CaBe8N6 (R-3, rhombohedral)
functional: DFT-r2SCAN
bulk modulus B: 146 GPa

ScAlTe3 (Cmc21, orthorhombic)
functional: DFT-r2SCAN
bulk modulus B: 20 GPa

In2SbSe2 (R-3m, rhombohedral)
functional: r2SCAN+rVV10
bulk modulus B: 26 GPa

NaSr2Y2Os6Si6 (I4/mmm, tetragonal)
functional: DFT-r2SCAN
bulk modulus B: 53 GPa

Hf3N4 (Pnma, orthorhombic)
functional: DFT-r2SCAN
bulk modulus B: 242 GPa
lab value: Hf3N4 (cubic (c-Hf3N4), I-43d): bulk modulus = 227 GPa

Zn3BeS4 (Pmn21)
functional: r2SCAN+rVV10
bulk modulus B: 85 GPa

Ba2CaSc4In3O2 (I4/mmm, tetragonal)
functional: DFT-r2SCAN
bulk modulus B: 43 GPa

Ba2Ge (Pnma, orthorhombic)
functional: DFT-r2SCAN
bulk modulus B: 24 GPa

Ni2V2O7 (P-3, trigonal)
functional: r2SCAN+rVV10
bulk modulus B: 94 GPa

PtW7O24 (P-1)
functional: r2SCAN+U
bulk modulus B: 50 GPa

PbCu4Au3O12 (Im-3, cubic)
functional: DFT-r2SCAN
bulk modulus B: 186 GPa

Hf2VMoSi2 (P-4m2, tetragonal)
functional: DFT-r2SCAN
bulk modulus B: 181 GPa

BaMg2Sb2 (P-3m1, trigonal)
functional: DFT-r2SCAN
bulk modulus B: 40 GPa

CaRu2O6 (P-31m, trigonal)
functional: r2SCAN+rVV10
bulk modulus B: 116 GPa

LaNi2In2 (C2/m)
functional: DFT-PBEsol
bulk modulus B: 87 GPa

NaY3SiS7 (P63)
functional: DFT-r2SCAN
bulk modulus B: 68 GPa

Co3Rh (C2/m, monoclinic)
functional: DFT-r2SCAN
bulk modulus B: 215 GPa

antiperovskite La3InN (Pm-3m, cubic)
functional: DFT-PBEsol
bulk modulus B: 72 GPa

CoPd2 (P4/nmm, tetragonal)
functional: DFT-r2SCAN
bulk modulus B: 186 GPa

Cs3IrSn12 (Fm-3, cubic)
functional: r2SCAN+rVV10
bulk modulus B: 11 GPa

ScNi (Cmcm, orthorhombic)
functional: DFT-r2SCAN
bulk modulus B: 101 GPa

Al17O21N3 (P1, triclinic)
functional: DFT-r2SCAN
bulk modulus B: 223 GPa

BaZn3O4 (P21/m, monoclinic)
functional: r2SCAN+rVV10
bulk modulus B: 88 GPa

LiSr4B3N6 (Im-3m)
functional: r2SCAN+rVV10
bulk modulus B: 82 GPa

Cs6Sc8O15 (C2/m, monoclinic)
functional: r2SCAN+rVV10
bulk modulus B: 71 GPa

NaAgAu2Ti2O6 (Cmcm, orthorhombic)
functional: DFT-r2SCAN
bulk modulus B: 125 GPa

TlCrTeO6 (P-31c, trigonal)
functional: DFT-r2SCAN
bulk modulus B: 150 GPa

AgPHSF (P21/c)
functional: DFT-r2SCAN
bulk modulus B: 24 GPa

W2OsN (P63/mmc)
functional: DFT-r2SCAN
bulk modulus B: 391 GPa

Ti4TaNbO13 (P2/m, monoclinic)
functional: DFT-r2SCAN
bulk modulus B: 193 GPa

CuSeO4 (P-1, triclinic)
functional: r2SCAN+U+rVV10
bulk modulus B: 60 GPa

AgSbO3 (Fd-3m)
functional: DFT-r2SCAN
bulk modulus B: 149 GPa